DFT results

We ran HSE12+SOC on ScRuRh$_{2}$B (P4/mmm, No. 123) and found that its density of states within about 0.2 eV of the Fermi level is 0.277 states/eV per atom.